When CsLiCoF4 (#14) is calculated with r²SCAN, the magnetic moment is 0.43 μ_B/atom.